Simulation summary

low-density amorphous InGaZnO4 (5.24 g/cm³), Zn atom (bonded to 3 O; 3.28 Å from the defect) at an O vacancy holding one H (charge -1; as H on metal; the missing O was bonded to 2 Ga and 1 Zn; nearest metals Ga at 2.0 Å, Ga at 2.2 Å, In at 2.6 Å, Zn at 2.6 Å and Ga at 3.3 Å) / HSE06 on r²SCAN geometries (remark: such values missed their lab check; a learned potential made the glass; it may ionize in a larger cell; metals trap two of the electrons, and in HSE06 such forms are almost never as stable as charge +1) / ⁶⁷Zn quadrupolar coupling constant C_Q 52.0 MHz
Cl-substituted Si(100)-(2×1):OH,H (0.8 Cl/nm² replacing OH, originally one OH and one H per dimer with every OH on the same side of the row), recoil ejection of Cl from the surface, 1.18 nm² slab at 0 K, Cl launched at 4.953 eV along the outward normal from 0.14 Å below the top atom, 1 bond to substrate Si, single run / r²SCAN molecular dynamics / PE gain (t = 10.3 fs) 0.84 eV / PE gain (t = 22.3 fs) 1.94 eV / PE gain (t = 35.8 fs) 2.82 eV / PE gain (t = 53.8 fs) 3.60 eV / PE gain (t = 74.8 fs) 3.88 eV
Cu_2 on the α-cristobalite SiO2(101) surface, surface F concentration 4.9 nm⁻², most stable structure located, not reacted with the substrate / rev-vdW-DF2 (remark: the same calculation in r2SCAN+rVV10 missed its lab check) / cluster binding energy per atom vs. separated adatoms on the surface (positive = bound) 1.15 eV / single-atom removal energy, referenced to an isolated adatom on the surface 2.31 eV / E_form per atom (vs. bulk metal) 2.30 eV / E_bind per atom, free-atom reference (positive = stable) 1.30 eV
bixbyite indium oxide, point defect Mn_In, charge 0, spin 2, on the In site with 6 O at a mean 2.19 Å, about C2 symmetry, nucleus: In with 6 O at 2.14 to 2.20 Å, 3.39 Å from the atom with the most spin, mean of 2 alike / DD-PBE0 on HSE06 geometries (remark: the isotropic part lacks core polarization) / ¹¹⁵In isotropic hyperfine constant 9.61 MHz / ¹¹⁵In dipolar hyperfine coupling T (A∥ = A_iso + 2T) 0.51 MHz
a-Si3N4 surface bearing 4.3 NH2 groups and 4.3 NH groups per nm², bis(ethylcyclopentadienyl)ruthenium adsorbed on a full inhibitor layer of 1,2,4-triazole (bound by triazole + NH2* → C2H2N3* + NH3; 3.4 per nm²), less one molecule per cell,, A = 1.16 nm² per cell / transition-state theory on ωB97M-V//r²SCAN+rVV10 (remark: not checked against measurements; one patch of a glass that a learned potential made; the slab has a lower form; with estimated vibrations) / E_a(molecular desorption, 250 °C) in the Arrhenius rate law 1.21 eV / log10 k_des (k_des in s⁻¹) for desorption of the intact molecule at 150 °C 3.8 / log10 k_des (k_des in s⁻¹) for desorption of the intact molecule at 250 °C 6.6 / log10 k_des (k_des in s⁻¹) for desorption of the intact molecule at 350 °C 8.5
[NbO(O2)2(OH)]²⁻(aq), roughly pentagonal pyramidal, singlet, ligand bound by 4 O; ligand, in any protonation state: peroxide / B3LYP-D4/C-PCM with 12 explicit outer waters / mean Nb–O_ligand bond distance 2.021 Å / average Nb=O bond length 1.777 Å / mean Nb–O(hydroxido) bond length 2.025 Å / number of H-bonds donated by the solute to the outer waters 1 / number of H-bonds accepted from outer-shell waters 10
free-standing monolayer 1H-MoS2 with three empty S columns encircling one ring and one adsorbed Zr atom / rev-vdW-DF2 on r²SCAN+rVV10 geometries (remark: the same calculation in r2SCAN+rVV10 missed its lab check) / binding energy at the most stable site, relative to the free atom (positive = bound) 7.83 eV / relative energy of the permeation transition state (reference: isolated atom) -5.35 eV / energy relative to an adatom on the pristine sheet at its deepest site -4.42 eV / transition-state energy of through-layer migration, adatom on the pristine layer as reference -1.94 eV
elementary step CHCHCHCHCH* + * → CHCHCCHCH* + H* on NiSi2(111) with Si termination / rev-vdW-DF2 / transition-state C–H bond length for the bond being broken 1.62 Å / abs(ν_imag) at the TS, rigid slab 709 1/cm / q_ads(TS), net Bader charge -2.29 e / zero-point vibrational energy correction to the forward reaction barrier -0.20 eV
a-Al2O3 with an OH site density of 7.2 sites/nm², reaction OH* + APTES → C9H22NO3Si* + H2O (APTES = (3-aminopropyl)triethoxysilane), A = 1.11 nm² per cell / rev-vdW-DF2//r²SCAN+rVV10 (remark: r2SCAN+rVV10 missed its lab check on barriers; a lower path may exist; crowded by its periodic images; one patch of a glass that a learned potential made; the slab has a lower form) / activation barrier relative to the adsorbed state 1.57 eV / TS energy relative to separated reactants -0.51 eV
thermal-mode ALD of CoSi2, step 1 Co(CH2CHCH2)(CO)3, step 2 Si2H6, on the Si-terminated CoSi2(111) growth surface, doses: 10 Pa for 2 s then 100 Pa for 10 s, with 5 s purges / a mean-field microkinetic model on r²SCAN+rVV10//rev-vdW-DF2 (worse than guessing on published processes) (remark: this model missed its lab check; growth from the precursor alone may be false; the model has no sink for the precursor's carbon, so any that stays limits growth; no growth of CoSi2, with solid SiC favoured; that may be false, as this functional puts deposition too far uphill; not yet steady) / net per-cycle Co growth at 100 °C 0.036 atoms/nm² / net per-cycle Si growth at 100 °C 0.072 atoms/nm²
polar Pca2_1 Hf0.5Zr0.5O2(001) slab between the (110) faces of two molybdenum electrodes shorted together, 8 cation planes thick, ordered alloy, bcc Mo strained to fit the film, abrupt single-domain model, polarization counted from cubic fluorite, polarized from bottom to top, with one O vacancy between cation planes 4 and 5 from the bottom, on a site that is fourfold in the bulk, one per 79 Å², neutral cell, planes counted from the interface that the polarization points away from / r²SCAN+rVV10 (remark: not checked against measurements) / DOS at the Fermi level in cation layer 7 0.0086 per eV per cation / DOS at the Fermi level in cation layer 8 0.17 per eV per cation
amorphous oxide with a metal composition of In:Ga:Zn = 1:3:2, Ga atom (neighbours O at 1.85, 1.85, 1.87 and 2.00 Å; nearest metal Ga at 2.91 Å), defect-free, melt-quenched sample 2 / r²SCAN (remark: not checked against measurements; a learned potential made the glass) / Ga 1s binding energy shift in the initial-state approximation, relative to the Ga mean in the pristine film -0.12 eV
amorphous oxide with a metal composition of In:Ga:Zn = 1:3:6, Zn atom (bonded to 4 O; 2.60 Å from the defect) at interstitial H (charge -1; as a hydroxyl; nearest metals Zn at 2.5 Å, Zn at 2.5 Å, Zn at 2.6 Å, Zn at 2.8 Å and Zn at 3.0 Å) / r²SCAN (remark: not checked against measurements; a learned potential made the glass; it may ionize in a larger cell; metals trap two of the electrons, and in HSE06 such forms are almost never as stable as charge +1; without the cell's charged background, about 0.2 eV higher per unit of positive charge; with the core hole its sign may differ) / Zn 1s binding energy shift in the initial-state approximation, relative to the Zn mean in the pristine film 0.18 eV / initial-state Zn 1s core-level binding energy shift relative to the same atom in the defect-free structure 0.00 eV
O diffusion along the Σ3 (112)[1-10] symmetric tilt grain boundary in fcc Al / r²SCAN (remark: this method missed its lab check) / segregation energy, E_seg, with respect to the most stable bulk site in Al (negative for attraction) -0.23 eV
a single Nb adatom on one layer of pseudomorphic Nb on W(110) / r²SCAN+rVV10 (remark: this method missed its lab check on metal adatoms; the added element's arrangement is assumed) / adsorption energy relative to the free atom (negative = bound) -5.109 eV
a shorted capacitor of wurtzite Al0.67Sc0.33N (0001) between Al(111) electrodes, 6 cation planes thick, ordered alloy with zigzag chains of the rarer cation, fcc Al strained to fit the film, abrupt single-domain model, at the interface that the polarization points away from / r²SCAN+rVV10 (remark: not checked against measurements; an electrode reconstructed) / vertical distance between the outermost film cations and the electrode's surface plane 2.59 Å / buckling of the interfacial electrode plane 0.88 Å / areal Bader charge density of the nearer half of the electrode 5.70 e/nm² / average net Bader charge of the outermost N in the film -2.29 e / maximum protrusion of film nitrogen beyond the film's outermost cations 0.57 Å
Li2Rh3B2 (Pbam), r²SCAN meta-GGA geometry, axes labelled b, a, c from longest to shortest / HSE06 / ρλ along the a axis at constant λ 26.0 ×10⁻¹⁶ Ω m² / ρλ along the b axis at constant λ 30.5 ×10⁻¹⁶ Ω m² / resistivity–mean free path product for transport along c, constant-λ approximation 17.9 ×10⁻¹⁶ Ω m² / ρ·λ (constant-MFP model, with ρ taken as 3/Tr σ) 23.6 ×10⁻¹⁶ Ω m²
C2H6 adsorbed on TiN(100) exposing both N and Ti atoms / r²SCAN+rVV10//rev-vdW-DF2 (remark: the same calculation in rev-vdW-DF2 missed its lab check) / adsorption energy E_ads (negative = bound) -0.32 eV / ΔE_form (ref. CH4(g) and H2(g)) 0.48 eV
rock-salt magnesium oxide, point defect Al_Mg, +1 charge state, 1 × 10²⁰ defects per cm³, excluding phonon scattering by free carriers / r²SCAN + T-matrix and Boltzmann transport (remark: this method missed its lab check on dopants that give free carriers; the defect's scattering is probably a little low) / mean phonon-defect scattering rate τ⁻¹ at 2 THz from the force-constant perturbation V_K alone 0.039 ns⁻¹ / mean phonon-defect scattering rate τ⁻¹ at 3 THz from the force-constant perturbation V_K alone 0.20 ns⁻¹ / mean phonon-defect scattering rate τ⁻¹ at 4 THz from the force-constant perturbation V_K alone 0.68 ns⁻¹ / mean phonon-defect scattering rate τ⁻¹ at 6 THz from the force-constant perturbation V_K alone 8.7 ns⁻¹ / mean phonon-defect scattering rate τ⁻¹ at 8 THz from the force-constant perturbation V_K alone 54 ns⁻¹ / mean phonon-defect scattering rate τ⁻¹ at 12 THz from the force-constant perturbation V_K alone 69 ns⁻¹
amorphous oxide with a metal composition of In:Ga:Zn = 1:1:4, O atom (bonded to 1 Ga and 2 Zn at 1.84 to 1.95 Å), defect-free, melt-quenched sample 3 / HSE06 on r²SCAN geometries (remark: such values missed their lab check; a learned potential made the glass) / ¹⁷O quadrupolar coupling constant C_Q 4.85 MHz
the gas-phase ion-pair formation e⁻ + VCl3(NMe2) → VCl2(NMe2)⁺ + Cl⁻ + e⁻ / PBE0-D3(BJ)//ωB97X-D3(BJ) (remark: not checked against measurements) / thermochemical reaction threshold ΔE(0 K) 7.82 eV
wurtzite aluminum nitride, point defect C_Al, charge 0, spin 1/2, about Cs symmetry, nucleus: Al with 4 N at 1.87 to 2.00 Å, 3.08 Å from the atom with the most spin, mean of 2 alike / DD-PBE0 on HSE06 geometries (remark: the isotropic part lacks core polarization) / isotropic ²⁷Al HFCC 20.2 MHz / ²⁷Al anisotropic hyperfine constant b (A∥ = a + 2b) 1.67 MHz
the gas-phase ligand exchange Ir(EtCp)(cod) + Al(CH3)3 → Ir(CH3)(cod) + Al(EtCp)(CH3)2, cod: 1,5-cyclooctadiene / transition-state theory with Eckart tunneling on ωB97M-V//ωB97X-D3(BJ) (remark: not checked against measurements) / log10 of the high-pressure-limit rate constant (cm³ molecule⁻¹ s⁻¹) at 100 °C -34.3 / log10 of the high-pressure-limit rate constant (cm³ molecule⁻¹ s⁻¹) at 200 °C -28.7 / log10 of the high-pressure-limit rate constant (cm³ molecule⁻¹ s⁻¹) at 300 °C -25.7 / log10 of the high-pressure-limit rate constant (cm³ molecule⁻¹ s⁻¹) at 400 °C -24.1
gas-phase reaction TeH(OSiMe3) → TeH + OSiMe3 / a collision-limit estimate on PBE0-D3(BJ) (remark: not checked against measurements; spin-orbit coupling is treated only roughly) / upper-bound log10 k(p→∞) at 200 °C, with k in s⁻¹ -10.0 / upper-bound log10 k(p→∞) at 300 °C, with k in s⁻¹ -5.2 / upper-bound log10 k(p→∞) at 400 °C, with k in s⁻¹ -1.8